Computed values

- Sc4RhSb (space group P21/m): DFT (r2SCAN) mean field temperature 328 K, Curie Weiss temperature 297 K